crystal  space group  system  method  remark  result
octafluorocyclobutane adsorbed on Ge(100)-(2×1), with one H on each dimer atom  -  coverage 0.78 per nm², intact  ωB97M-V//r2SCAN+rVV10  not checked against measurements  adsorption energy (negative if bound) -0.34 eV
CoAl  Pm-3m  Br migration by the interstitial mechanism  r2SCAN + harmonic transition-state theory  not checked against measurements; run without spin, though r2SCAN would give the crystal moments; the small cell strains the interstitial, raising its energy; the small cell strains the saddle, raising its energy; most of the impurity would be trapped at vacancies, so a measured diffusivity would be lower  log10 of the diffusivity in m²/s (100 °C) -13.8; log10 of the diffusivity in m²/s (400 °C) -10.8; log10 of the diffusivity in m²/s (800 °C) -9.4; activation energy of diffusion (Arrhenius slope at 400 °C) 0.49 eV; log10 of the diffusion prefactor D0 in m²/s (400 °C) -7.1
AlAs  F-43m  As on Al's site at the As core of the 30° Shockley partial, Burgers vector 1/6⟨112⟩, line along ⟨110⟩, glide plane (111), core structure: glide set, with its core atoms paired along the line, one defect per 16.1 Å of line  r²SCAN  -  distance from As to its nearest atom (in the bulk, charge +1) 2.55 Å; Löwdin charge of As (in the bulk, charge +1) 0.25 e; Hirshfeld moment of As (in the bulk, charge +1) 0.07 μB
ordered Hf0.5Zr0.5O2  #7  nearest-neighbor Al_Hf–W_Hf pair, polar orthorhombic phase, Hf and Zr in alternate (001) planes, charge -1, spin 1, about C1 symmetry, nucleus: W with 7 O at 1.98 to 2.31 Å, part of the defect and with the most spin  r2SCAN on HSE06 geometries  transition-metal guests' couplings missed their lab check; the orbital term is left out, and may be large; the isotropic part lacks core polarization; in a test radical the isotropic part was over 25% off the all-electron value  axial ¹⁸³W hyperfine coupling b (A∥ = a + 2b) 8.58 MHz
PbF2(s)  Fm-3m  etch reaction PbF2(s) + CO(g) → PbF2(CO)(g)  r2SCAN+rVV10  -  overall reaction energy per atom removed 2.33 eV
InGaZnO4 in a low-density amorphous state at 5.24 g/cm³  -  nearest metal to an H on metal at an O vacancy holding two H (charge 0)  HSE06 ΔSCF on r2SCAN geometries  not checked against measurements; a learned potential made the glass; some sites include a lasting rearrangement of the glass  core-level Ga 2p binding-energy shift (relative to its element's mean in the defect-free film, mean over 9 sites where that is Ga) 0.14 eV; core-level Ga 2p binding-energy shift (relative to its element's mean in the defect-free film, lowest of 9 sites where that is Ga) -0.10 eV; core-level Ga 2p binding-energy shift (relative to its element's mean in the defect-free film, highest of 9 sites where that is Ga) 0.28 eV; scatter (1σ) of the core-level Ga 2p binding-energy shift (over 9 sites where that is Ga) 0.16 eV
(CH3)2NNH2* dissociation into N(CH3)2* and NH2* on Ir(111) with 7.8 preadsorbed NH per nm²  -  1.03 nm² cell  harmonic transition-state theory on RPBE//rev-vdW-DF2  the layer has a lower arrangement that the search missed; may be too fast, as any rise to the separated fragments isn't counted  log10 of the forward rate constant in s⁻¹ (200 °C) -7.9; log10 of the forward rate constant in s⁻¹ (300 °C) -4.7; log10 of the forward rate constant in s⁻¹ (400 °C) -2.3
In–N bond cleavage in InF2(H2O)-NHIn(OH)2(H2O) (a cluster model of InN) by HF in aqueous solution  -  3 further explicit waters, etchant at 1 mol/L, a path on which the metal first binds the new group  ωB97M-V/SMD//B3LYP-D4  this method missed its lab check; the metal has fewer neighbors than in many solids, so may react far more easily than its film; the metal may hold too few waters; ωB97M-V's barriers on metals are below measured ones; forms with a further bridge, which can be much lower, were left out  Gibbs energy barrier at 25 °C (largest rise from the reactants or any minimum reached first) 76.9 kJ/mol; log10 of the Eyring rate per bond in s⁻¹ (25 °C, 1 mol/L of etchant) -0.7
InF3···CH3CH2OH precursor complex on the gas-phase protolysis pathway to In(CH3CH2O)F2 + HF  -  singlet  ωB97M-V//ωB97X-D3(BJ)  not checked against measurements  enthalpy at 298 K relative to the separated reactants -116.4 kJ/mol
α-cristobalite SiO2(101) with an F coverage of 4.9 nm⁻²  -  ligand transfer F* + SiBr(CH3)3 → Br* + SiF(CH3)3, which hands Br to a top Si atom (originally bonded to 3 O and 1 F), 1.63 nm² cell  ωB97M-V//r2SCAN+rVV10  r2SCAN+rVV10 missed its lab check on barriers  activation barrier (from the adsorbed state) 1.88 eV; transition-state energy (relative to the separated reactants) 1.41 eV; reverse barrier (from the adsorbed products) 1.59 eV; overall barrier (largest rise from any state to a later one, desorption included) 1.88 eV
H-passivated AlN(000-1)  -  reaction GaCH3(g) + H* → GaH(CH3)* (insertion in a surface bond) at a surface N atom, H on three top atoms in four, 1.00 nm² cell  HSE06-D3(BJ)//r2SCAN+rVV10  not checked against measurements  activation barrier (from the adsorbed state) 1.18 eV; transition-state energy (relative to the separated reactants) -0.19 eV; reverse barrier 1.46 eV
aqueous [Mn(C3H3O4)(H2O)4]⁺  -  octahedral, sextet, ligand bound by 2 carboxyl O, protonated at carboxyl O; ligand, in any protonation state: malonate  B3LYP-D4/C-PCM with 12 explicit outer waters  -  mean bond length from Mn to the ligand's carboxyl O 2.176 Å; mean bond length from Mn to water 2.236 Å; number of hydrogen bonds donated to the outer waters 9; number of hydrogen bonds accepted from the outer waters 6
sapphire (Al2O3)  -  nearest-neighbor Si_Al–Si_Al pair, charge -1, spin 1/2, about C3 symmetry, nucleus: Al with 6 O at 1.89 to 1.97 Å, 2.85 Å from the atom with the most spin  HSE  this charge is never the stable one; the isotropic part lacks core polarization  principal ²⁷Al hyperfine value (smallest in size) 5.03 MHz; principal ²⁷Al hyperfine value (middle in size) -6.93 MHz; principal ²⁷Al hyperfine value (largest in size) -6.93 MHz
amorphous 1:3:6 indium-gallium-zinc oxide  -  O atom (bonded to 1 In, 1 Ga and 1 Zn at 1.82 to 2.21 Å), defect-free, quenched sample 6  r2SCAN with semicore states  such values missed their lab check; a learned potential made the glass  quadrupole coupling C_Q of ¹⁷O 3.62 MHz
an extra F atom in amorphous TaC  -  in one cell, at the highest saddle of the easiest endless path, with nearby atoms Ta 1.97, Ta 2.12, C 2.15 Å away, without zero-point energy  r²SCAN  not checked against measurements; a site's energy may be too low, if the glass itself settled; a most stable site has a host atom moved to another place, and a lower one may have been missed; an unconverged hop may be higher; for H in metallic glasses such barriers are mostly above the measured ones; a learned potential made the glass  activation energy of diffusion 3.73 eV
beta-Ga2O3  -  nearest-neighbor In_Ga–Mg_Ga pair, charge +1, spin 1, on the Ga site with 6 O at a mean 2.00 Å and the Ga site with 6 O at a mean 2.00 Å, about C1 symmetry, nucleus: O with 2 Ga at 1.91 to 2.10 Å and 1 Mg at 2.12 Å, 3.17 Å from the atom with the most spin  r2SCAN on HSE06 geometries  -  quadrupole coupling eQVzz/h of ¹⁷O -11.5 MHz; net spin on the atom (in its Voronoi cell) 0.750 electrons
zinc-blende CdS  -  Pt_i center  DD-RSH-CAM  a lower state may be missing; spin-orbit coupling matters here, and is left out; less sure for a partly filled d or f shell; this method missed its lab check  transition level above valence band (+2/+1) 0.71 eV; transition level below conduction band (+2/+1) 1.97 eV; transition level above valence band (+1/0) 1.18 eV; transition level below conduction band (+1/0) 1.50 eV
diffusion of the interstitial O in bulk IrAl  -  -  r²SCAN  this method missed its lab check  migration barrier 0.26 eV
bare GaAs(110)  -  surface As atom (bonded to 2 Ga and As; 1.0 Å above the adsorbate-free surface's top heavy atom) beside reacted SF6 (split into F3S (with no bond to the surface) and 3 × F (on Ga)), coverage 0.74 per nm²  PBEsol ΔSCF on r2SCAN+rVV10 geometries  its lab check passed, but had no case like this; other products may be lower  core-level As 3d5/2 binding-energy shift (relative to the substrate's own line) 0.24 eV
amorphous In-Ga-Zn oxide (In:Ga:Zn = 1:2:1)  -  Ga atom (bonded to 4 O; 3.62 Å from the defect) at an O vacancy holding one H (charge -1; as H on metal; the missing O was bonded to 1 In, 1 Ga and 1 Zn; nearest metals Zn at 1.7 Å, Ga at 1.9 Å, In at 2.6 Å, Ga at 3.0 Å and Ga at 3.4 Å)  LAK on r2SCAN geometries  such values missed their lab check; a learned potential made the glass; it may ionize in a larger cell; metals trap two of the electrons, and in HSE06 such forms are almost never as stable as charge +1; the sign means little, as η is near 1  quadrupole coupling C_Q of ⁷¹Ga 11.3 MHz
gas-phase abstraction MoH2(EtCp)2 + H → MoH2(cyclo[C(CHCH3)CHCHCHCH])(EtCp) + H2  -  -  ωB97X-D3(BJ)  -  Hirshfeld charge on the Mo in the first product 0.36 e; H-H distance (new bond in the second product) 0.76 Å; H-H Mayer bond order (new bond in the second product) 1.00
amorphous In-Ga-Zn oxide (In:Ga:Zn = 3:2:1)  -  Ga atom (bonded to 5 O; 2.57 Å from the defect) at an O vacancy (charge 0; the missing O was bonded to 1 In, 1 Ga and 2 Zn; nearest metals In at 1.7 Å, Zn at 1.9 Å, Zn at 2.2 Å, Ga at 2.6 Å and In at 3.6 Å)  r²SCAN  such values missed their lab check; a learned potential made the glass; includes a lasting rearrangement of the glass  quadrupole coupling C_Q of ⁷¹Ga -15.8 MHz; field-gradient asymmetry η 0.27
tetragonal HfSiO4  #141  nearest-neighbor B_Si–F_O pair, charge 0, atom: Hf with 7 O at 2.09 to 2.30 Å and 1 F at 2.21 Å, 2.2 Å from the defect  r2SCAN ΔSCF  such values missed their lab check, which had only other elements; the frozen core may make Hf's shifts 10 to 20% too large  core-level Hf 4f binding-energy shift (relative to the perfect crystal) 0.21 eV; initial-state part of the Hf 4f shift (relative to the perfect crystal) 0.18 eV; final-state (screening) part of the Hf 4f shift (relative to the perfect crystal) 0.03 eV
O dangling bond (backed by one Si) with added H near the interface of amorphous SiO2 on monolayer MoS2  -  1.1 Å into the amorphous SiO2 from interface 1  HSE06+D3(BJ)  one site in one model; includes a wider rearrangement of the stack; the defect moves or rebonds away from this site; a lower structure may be missing; this method missed its lab check  binding energy (positive if bound) relative to a free H atom (Fermi level at the VBM of monolayer MoS2) 4.79 eV
H adatom on Ru(10-15) precovered with 2.4 ethylbenzene molecules per nm²  -  1.69 nm² cell, PhEt: ethylbenzene  r2SCAN+rVV10//rev-vdW-DF2  the same calculation in rev-vdW-DF2 missed its lab check on clean surfaces; the clean surface's cell may differ in width  change in adsorption energy from the clean surface (positive if weaker) 0.01 eV
antipolar o-ZrO2 (001) film (Pbca, freestanding, 6 cation layers thick)  -  indexed on a 10.1 × 5.3 × 5.1 Å cell, bare, doped with 1 Si for Zr per 53 Å² cell, dopants in the second cation layer  PBEsol on r2SCAN+rVV10 geometries  the same calculation in r2SCAN+rVV10 missed its lab check  segregation energy from the film's middle (negative if favorable) -1.359 eV per Si
gaseous P(NMe2)2  -  name: bis(dimethylamido)phosphorus  binary-encounter-Bethe (BEB) theory on G0W0 levels//ωB97X-D3(BJ)  not checked against measurements  electron-impact ionization rate coefficient (Maxwellian electrons, kT = 2 eV) 1.4e-15 m³/s; electron-impact ionization rate coefficient (Maxwellian electrons, kT = 3 eV) 7.2e-15 m³/s; electron-impact ionization rate coefficient (Maxwellian electrons, kT = 5 eV) 3.6e-14 m³/s; electron-impact ionization rate coefficient (Maxwellian electrons, kT = 10 eV) 1.6e-13 m³/s
N2H4* → 2 NH2* on C6H6-precovered Mo(110) (1.7 C6H6/nm²)  -  1.75 nm² cell  optB88-vdW//rev-vdW-DF2  the same calculation in rev-vdW-DF2 missed its lab check on clean surfaces' barriers; any barrier to entering the layer is left out  energy of the transition state relative to the gas-phase reactant -1.20 eV
substitutional Cu on the Si site at the CSL interface of B20-type CoSi(001) against O-terminated α-quartz SiO2(0001)  -  one solute atom per 1.54 nm², matched at 8:7 surface cells, rotated by 0°, SiO2 strained by 2.9% and 1.8%  RPBE  the same calculation in r2SCAN missed its lab check; an idealized interface, with no sites tried inside the SiO2; the partner has distorted; the host has moments that may be an artifact; the interface was relaxed in a higher electronic state; the conductor would break within itself first; the fracture surfaces are metastable; the bare oxygen-rich face may have a lower form  Rice-Wang change in the work of separation per solute atom (negative if embrittling) (solute on the CoSi fracture surface) -0.60 eV
rutile SnO2  #136  Co_Sn center, net spin 2 μB at charge +1 and 1 μB at charge 0  r2SCAN + one-dimensional multiphonon theory with HSE06 coupling  the spin is unsure; one charge would lose its carrier to a band; other routes probably dominate; such values missed their lab check badly, and real capture can be far faster  direct multiphonon capture cross-section at 300 K (hole capture at charge 0) 4.5e-21 cm²
amorphous 3:1:1 indium-gallium-zinc oxide  -  In atom (bonded to 6 O; 3.05 Å from the defect) at an O vacancy holding one H (charge -1; as H on metal; the missing O was bonded to 3 In and 1 Ga; nearest metals Ga at 1.6 Å, In at 1.8 Å, In at 2.3 Å, In at 2.7 Å and In at 3.4 Å)  r²SCAN  not checked against measurements; a learned potential made the glass; metals trap two of the electrons, and in HSE06 such forms are almost never as stable as charge +1; without the cell's charged background, about 0.2 eV higher per unit of positive charge; with the core hole its sign may differ  initial-state In 1s binding-energy shift (relative to its element's mean in the defect-free film) -0.08 eV; initial-state In 1s binding-energy shift (relative to the same atom without the defect) -0.05 eV
Si2N2O  Cmc21  B on Si's site next to O on N's site, charge +1, spin 1/2, about C1 symmetry, nucleus: N with 3 Si at 1.70 to 1.75 Å, 2.72 Å from the atom with the most spin  HSE  -  isotropic ¹⁴N hyperfine coupling a 5.10 MHz; axial ¹⁴N hyperfine coupling b (A∥ = a + 2b) 2.91 MHz; quadrupole coupling eQVzz/h of ¹⁴N -1.98 MHz; field-gradient asymmetry η 0.10; net spin on the atom (in its Voronoi cell) 0.051 electrons; net s spin on the atom (in its PAW sphere) 0.002 electrons